Crystal & Symmetry & Functional & Atomic volume [Å³/atom] \\
\hline
Zn$_2$SeCl$_2$ & C2, monoclinic & r2SCAN+rVV10 & 24.1 \\
AcMgGeH & P$\bar{6}$m2, hexagonal & HSE06 hybrid DFT & 20.3 \\